Computed values

Q: What does PBEsol give for wurtzite-type GaN ((0001) film, biaxial in-plane strain of +3%) (remark: not checked against measurements)?
A: The open-circuit LA velocity along c, v$_{L}$^D is 7.58 km/s.